{"formula": "Sc4TiN5", "sg": "I4/mmm", "xc": "DFT (r2SCAN)", "volume per atom [Å³ per atom]": 10.9}